First-principles data

DFT (r2SCAN) predicts that Pd₂S (P4₂/nnm) has a magnetic moment per atom of 0.00 μB/atom.

DFT (r2SCAN) gives PtScSi (Pnma) a magnetic moment per atom of 0.00 μB/atom.

r2SCAN+rVV10 gives BiO₃Y (P4/nmm) a magnetic moment per atom of 0.00 μB/atom.

DFT (r2SCAN) predicts that AgB₂LiS₆Sr₂ (P2₁/c) has a magnetic moment per atom of 0.00 μB/atom.

hybrid DFT (HSE06) predicts that NbO₄Sc (I4₁) has a magnetic moment per atom of 0.00 μB/atom.

DFT (r2SCAN) predicts that BaGaKMgSe₄ (I-4) has a magnetic moment per atom of 0.00 μB/atom.

DFT (r2SCAN) gives S₇Sc₃Ta (R-3) a magnetic moment per atom of 0.00 μB/atom.

r2SCAN+rVV10 predicts that Cs3LiF4 (R-3c) has a magnetic moment per atom of 0.00 μB/atom.

r2SCAN+rVV10 gives I₂Mg₄Te₃ (I-4m2) a magnetic moment per atom of 0.00 μB/atom.

hybrid DFT (HSE06) gives Lu4SnGe2O12 (C2/m) a magnetic moment per atom of 0.00 μB/atom.

DFT (r2SCAN) gives rutile O₂Os a magnetic moment per atom of 0.00 μB/atom.

B3LYP gives Ge₃Se₄Sr (R3m) a magnetic moment per atom of 0.00 μB/atom.

DFT (r2SCAN) gives Nd₂O₅PdPt (P4₁) (remark: 4f moments left out) a magnetic moment per atom of 0.00 μB/atom.

r2SCAN+U predicts that Ba₂FeO₆Y (Fm-3m) has a magnetic moment per atom of 0.00 μB/atom.

DFT (r2SCAN) gives MgO₆SrTeZn (P-3) a magnetic moment per atom of 0.00 μB/atom.

DFT (r2SCAN) gives Li2Pd5In2 (P4/mmm) a magnetic moment per atom of 0.00 μB/atom.

DFT (r2SCAN) predicts that Ni12Be7 (R-3) has a magnetic moment per atom of 0.13 μB/atom.

r2SCAN+U predicts that Bi₁₇O₃₃W₃ (P1) (remark: the magnetic order is undecided) has a magnetic moment per atom of 0.02 μB/atom.

DFT (r2SCAN) predicts that Ge₄Mo₃N₉ (P6₃/mmc) has a magnetic moment per atom of 0.00 μB/atom.

DFT (r2SCAN) predicts that Cu₂DySi₂ (P4/nmm) (remark: 4f moments left out) has a magnetic moment per atom of 0.00 μB/atom.

hybrid DFT (HSE06) gives SiB3 (Imma) a magnetic moment per atom of 0.00 μB/atom.

DFT (r2SCAN) predicts that GeSbScTe₄ (Pnma) has a magnetic moment per atom of 0.00 μB/atom.

r2SCAN+rVV10 gives Ac2PbSe (P4/mmm) a magnetic moment per atom of 0.00 μB/atom.

r2SCAN+rVV10 gives Y3SbTe2 (P-3m1) a magnetic moment per atom of 0.00 μB/atom.